First-principles data

Y₈C₂Bi₃Sb [Amm2, No. 38] | HSE06 (remark: doubtful: the smearing may have much effect on the result) | energy of mixing from Y4CSb2 and Y4CBi2 in the I4/mmm structure: 0.497 meV/atom